First-principles data

orthorhombic Mo3NP in Cmcm, keeping the Cr3NP lattice / DFT (PBEsol) / density of states within about 0.2 eV of the Fermi level 0.516 states/eV per atom
orthorhombic chrome carbide in Cmcm, +2.4% axial strain in the [010] direction / DFT (r2SCAN) / density of states within about 0.2 eV of the Fermi level 0.662 states/eV per atom / energy relative to the unstrained cell 6.331 meV/atom / uniaxial stress, positive in tension 9.675 GPa
cubic UAuCu4 in F-43m, +2.4% axial strain in the [001] direction / DFT (PBEsol) (remark: not the ground state) / density of states within about 0.2 eV of the Fermi level 1.806 states/eV per atom / spin polarisation near the Fermi level 79.89 % / energy relative to the unstrained cell 2.927 meV/atom / uniaxial stress, positive in tension 2.864 GPa
UCuP2 in I4/mmm / DFT (PBEsol) / density of states within about 0.2 eV of the Fermi level 1.299 states/eV per atom / spin polarisation near the Fermi level 62.13 % / largest spin moment on one atom 1.332 μB
orthorhombic TiAgCoCu in Pmmm, keeping the TiRhCoCu lattice / DFT (PBEsol) / density of states within about 0.2 eV of the Fermi level 1.073 states/eV per atom / mean Fermi velocity 2.018 10⁵ m/s / largest spin moment on one atom 0.000 μB
monoclinic PtPd2Zn6 in C2/m, -2.25% biaxial strain in (001), no Poisson relaxation / DFT (LDA) / density of states within about 0.2 eV of the Fermi level 0.255 states/eV per atom
In2Al2PAs3 in Cmmm / DFT (PBEsol) / density of states within about 0.2 eV of the Fermi level 0.468 states/eV per atom
tetragonal Sc2FeGa4Sn2 in I4/mmm / OFR2 (remark: doubtful) / density of states within about 0.2 eV of the Fermi level 0.255 states/eV per atom
Ti3Se5Te in R3, on the lattice of Hf3Se5Te / N12 / density of states within about 0.2 eV of the Fermi level 0.456 states/eV per atom
orthorhombic Y4PdPtN4 in Cmmm / DFT (r2SCAN) / density of states within about 0.2 eV of the Fermi level 0.041 states/eV per atom
tetragonal Ti3FeAl4 in P4/mmm, keeping the Mn3FeAl4 lattice / DFT (r2SCAN) / density of states within about 0.2 eV of the Fermi level 0.718 states/eV per atom
tetragonal MnPtNi2 in P4/mmm / DFT (r2SCAN) / density of states within about 0.2 eV of the Fermi level 0.481 states/eV per atom / spin polarisation near the Fermi level -24.71 % / shear modulus (Hill average) 97.71 GPa / Young's modulus (Hill average) 251.1 GPa / elastic constant C11 275.3 GPa / elastic constant C12 155.3 GPa
monoclinic TiMnTe4 in C2/m, under an applied pressure of 2 GPa / r²SCAN+rVV10 / density of states within about 0.2 eV of the Fermi level 0.386 states/eV per atom / spin polarisation near the Fermi level 55.64 % / largest spin moment on one atom 3.648 μB
tetragonal TaCo4Al3 in P4/mmm / DFT (r2SCAN) / density of states within about 0.2 eV of the Fermi level 0.361 states/eV per atom
cubic aluminum in Fm-3m, under an applied pressure of 5 GPa / DFT (r2SCAN) / density of states within about 0.2 eV of the Fermi level 0.340 states/eV per atom / mean Fermi velocity 15.26 10⁵ m/s / enthalpy relative to the bcc structure -122.1 meV/atom
tetragonal HgZr2Mo in P4/mmm / PBEsol+SOC / density of states within about 0.2 eV of the Fermi level 0.792 states/eV per atom / mean Fermi velocity 3.556 10⁵ m/s
monoclinic FeCo2Pt4Ni in P2/m, +1% biaxial strain in (100), no Poisson relaxation / DFT (PBEsol) / density of states within about 0.2 eV of the Fermi level 1.160 states/eV per atom / spin polarisation near the Fermi level -59.31 % / largest spin moment on one atom 2.911 μB / energy relative to the unstrained cell 4.530 meV/atom / mean in-plane stress, positive in tension 5.456 GPa
hexagonal MoPt7 in P-6m2 / HISS / density of states within about 0.2 eV of the Fermi level 0.796 states/eV per atom / shear modulus (Hill average) 69.51 GPa / Young's modulus (Hill average) 193.3 GPa / elastic constant C11 448.2 GPa / elastic constant C12 228.1 GPa / elastic constant C13 230.4 GPa
tetragonal Nb3Pt2 in I4/mmm / DFT (LDA) / density of states within about 0.2 eV of the Fermi level 0.805 states/eV per atom
orthorhombic YZnAl in Imm2, keeping the YZnGa lattice / hybrid DFT (HSE06) / density of states within about 0.2 eV of the Fermi level 0.483 states/eV per atom
rhombohedral palladium(II) selenide in R-3m / vdW-DF2 / density of states within about 0.2 eV of the Fermi level 0.721 states/eV per atom / mean Fermi velocity 5.109 10⁵ m/s
tetragonal Hf3Rh4Ni in P4/mmm, keeping the Ti3Rh4Ni lattice / DFT (r2SCAN) (remark: doubtful: the average over energy may be far from the value at the Fermi level itself, and can even change the other way) / density of states within about 0.2 eV of the Fermi level 0.396 states/eV per atom
cubic Y3Tl in Pm-3m / WC / density of states within about 0.2 eV of the Fermi level 1.419 states/eV per atom / mean Fermi velocity 2.422 10⁵ m/s
monoclinic PdTa2Se6 in C2/m, keeping the PdV2Se6 lattice / DFT (LDA) / density of states within about 0.2 eV of the Fermi level 0.472 states/eV per atom
trigonal Ti3TaIn2C2 in P3m1 / hybrid DFT (HSE06) / density of states within about 0.2 eV of the Fermi level 0.230 states/eV per atom / shear modulus (Hill average) 115.3 GPa / Young's modulus (Hill average) 278.2 GPa / elastic constant C11 333.0 GPa / elastic constant C12 83.81 GPa / elastic constant C13 77.00 GPa
tetragonal UIr2Ge2 in I4/mmm, biaxial ε∥ = +2%, (001) plane / PBEsol+SOC (remark: not the ground state; doubtful) / density of states within about 0.2 eV of the Fermi level 1.419 states/eV per atom / largest spin moment on one atom 1.474 μB / largest orbital moment on one atom, in size 2.528 μB
rock salt vanadium nitride in Fm-3m, under an applied pressure of 4 GPa / GW (G₀W₀@PBEsol) / density of states within about 0.2 eV of the Fermi level 0.839 states/eV per atom / mean Fermi velocity 4.393 10⁵ m/s
rhombohedral Zr3N2 in R-3c / DFT (LDA) / density of states within about 0.2 eV of the Fermi level 0.460 states/eV per atom
D019 WCo3, +2.4% biaxial strain in (0001), no Poisson relaxation / DFT (PBEsol) / density of states within about 0.2 eV of the Fermi level 0.724 states/eV per atom / spin polarisation near the Fermi level -13.10 % / largest spin moment on one atom 0.358 μB / mean in-plane stress, positive in tension 15.54 GPa
Hf3N2 in R-3c / revTPSS / density of states within about 0.2 eV of the Fermi level 0.377 states/eV per atom
trigonal In3Au2Co2Sb3 in P3m1 / hybrid DFT (HSE06) / density of states within about 0.2 eV of the Fermi level 0.370 states/eV per atom / shear modulus (Hill average) 24.46 GPa / Young's modulus (Hill average) 67.22 GPa / elastic constant C11 126.9 GPa / elastic constant C12 83.35 GPa / elastic constant C13 69.78 GPa
monoclinic NiTaNb2W4 in C2/m, -3% biaxial strain in (001), no Poisson relaxation / DFT (PBEsol) / density of states within about 0.2 eV of the Fermi level 0.736 states/eV per atom / energy relative to the unstrained cell 55.14 meV/atom / mean in-plane stress, positive in tension -20.01 GPa